compound & system & method & remark & result \\
\hline
CH2OH* on Rh(211) at an acac precoverage of 1.7 nm⁻² & 1.78 nm² cell, acac: acetylacetonate & r²SCAN+rVV10//rev-vdW-DF2 & the same calculation in rev-vdW-DF2 missed its lab check on clean surfaces; the slab's lower magnetic state isn't used; the clean surface's cell may differ in width & change in adsorption energy relative to the clean surface (positive = weaker binding) 0.02 eV \\
a Ga dangling bond (backed by two As and one O) near the interface of Al2O3 on cation-terminated In0.5Ga0.5As(001) & 0.5 Å into the In0.5Ga0.5As from interface 2, the lower cation-terminated (001) face of In0.5Ga0.5As against Al2O3, total charge 0, reaction: Ga-H + NH3 → Ga-NH2 + H2 & RPBE + transition-state theory with a kT/h prefactor & one path at one site in one model; not checked against measurements & log10 of the forward rate constant (s⁻¹) from the ZPE-corrected barrier at 125 °C -1.9; log10 of the forward rate constant (s⁻¹) from the ZPE-corrected barrier at 400 °C 4.4; zero-point-corrected log10 of the reverse reaction rate in s⁻¹ at 125 °C -2.7; zero-point-corrected log10 of the reverse reaction rate in s⁻¹ at 400 °C 3.9 \\
an intermediate of the gas-phase ligand exchange Mo((CH3)3CN)2Cl2 + AlH3 → MoH((CH3)3CN)2Cl + AlH2Cl & singlet, with both the old and the new bonds & ωB97X-D3(BJ) & - & entropy minus the summed entropies of the isolated reactants, all at 1 bar and 298 K -153.5 J/(mol K); Mo–Al distance for the extra bond between the two reactants 2.96 Å; Mayer bond order for the additional inter-reactant Mo-Al bond 0.24; sum of Hirshfeld charges on the atoms of the first reactant 0.09 e \\
(-111) crystal plane of beta-phase ZrF4, as a surface & ligand transfer F* + Al(CH3)3 → CH3* + AlF(CH3)2, which hands CH3 to a top Zr atom (originally bonded to 6 F), 1.80 nm² cell & rev-vdW-DF2//r²SCAN+rVV10 & not checked against measurements & energy of adsorption before the reaction step (negative if bound) -0.55 eV; ΔE_r from isolated reactants to desorbed products 0.36 eV; ΔE from separated reactants to adsorbed products, prior to desorption -0.87 eV; desorption energy of the product molecule 1.23 eV \\